First-principles data

Calculations on Bi substituting for Ta (3-fold site) in Ta3CN2 (space group Amm2) (16.7% Bi) with DFT-LDA yield an electronic DOS in a window of about ±0.4 eV centered on the Fermi energy of 0.336 states/eV per atom.

Calculations on a neutral Cr-on-Te antisite (site 2 of 4) in a sheet of VCr2SeSTe4 (27-atom cell) with r²SCAN (remark: not the ground state; doubtful) yield an electronic DOS in a window of about ±0.4 eV centered on the Fermi energy of 0.447 states/eV per atom, a spin polarization near the Fermi level of 14.80 %, a total magnetic moment per cell of 14.64 μ_B and a largest on-site spin moment of 2.822 μ_B.

With optB88-vdW, we obtain for Ta2WMoP4 (space group Cm) an electronic DOS in a window of about ±0.4 eV centered on the Fermi energy of 0.412 states/eV per atom.

Calculations on ordered Mn2RuSi0.25Ge0.75 (space group #215) with GGA-PBEsol (remark: doubtful) yield an electronic DOS in a window of about ±0.4 eV centered on the Fermi energy of 0.498 states/eV per atom, a largest on-site spin moment of 2.671 μ_B and a mixing enthalpy with respect to F-43m Mn2RuSi and F-43m Mn2RuGe of 1.300 meV per atom.

With PBE+D3(BJ), we obtain for bismuth at the tin position (Bi_{Sn}) in SnP (space group #164) (site fraction 1/18) an electronic DOS in a window of about ±0.4 eV centered on the Fermi energy of 0.230 states/eV per atom.

Calculations on covellite CuS with DFT-LDA yield an electronic DOS in a window of about ±0.4 eV centered on the Fermi energy of 0.334 states/eV per atom.

Calculations on arsenic at the carbon position (As_{C}) in CSi3 (space group #115) (25% As substitution) with GGA-PBE yield an electronic DOS in a window of about ±0.4 eV centered on the Fermi energy of 0.159 states/eV per atom.

With GGA-PBEsol, we obtain for a neutral oxygen monovacancy (V_{O}) in BaTi2As2O (space group #123) (24-atom supercell) an electronic DOS in a window of about ±0.4 eV centered on the Fermi energy of 0.662 states/eV per atom.

Calculations on MgZn2-type W2Ni3Si with GGA-PBEsol yield an electronic DOS in a window of about ±0.4 eV centered on the Fermi energy of 0.910 states/eV per atom.

Calculations on Au5Sn (space group #155) with DFT-LDA (remark: doubtful) yield an electronic DOS in a window of about ±0.4 eV centered on the Fermi energy of 0.273 states/eV per atom.

Calculations on Li2MnTa3O8 (space group #160) with GGA-PBE yield an electronic DOS in a window of about ±0.4 eV centered on the Fermi energy of 0.288 states/eV per atom, a spin polarization near the Fermi level of 6.29 % and a largest on-site spin moment of 3.640 μ_B.

Calculations on HfNbN2 (space group #187) with GGA-PBE yield an electronic DOS in a window of about ±0.4 eV centered on the Fermi energy of 0.358 states/eV per atom, an isotropic shear modulus μ (Hill approximation) of 163.7 GPa, a Young's modulus E in the Hill approximation of 412.6 GPa, an elastic constant C11 of 530.9 GPa, an elastic constant C12 of 177.4 GPa and an elastic constant C13 of 145.6 GPa.